DFT results

Formula	Symmetry	Theory	Result
PbPa2O6	P-3m1	r²SCAN with spin–orbit coupling	spin splitting of the valence band 0.00 meV; α (VB spin splitting) 0.00 eV Å; CB spin splitting 0.00 meV; coefficient α of the linear-in-k spin splitting in the conduction band 0.00 eV Å
Rb4As2O7	C2	r²SCAN with spin–orbit coupling	spin splitting of the valence band 0.00 meV; CB spin splitting 0.00 meV
Al2GeSe	I-42d	r²SCAN with spin–orbit coupling	spin splitting of the valence band 14 meV; CB spin splitting 0.00 meV
C10H17Cl5ORuS2	P-1	r²SCAN with spin–orbit coupling	spin splitting of the valence band 0.00 meV; α (VB spin splitting) 0.00 eV Å; CB spin splitting 0.00 meV; coefficient α of the linear-in-k spin splitting in the conduction band 0.00 eV Å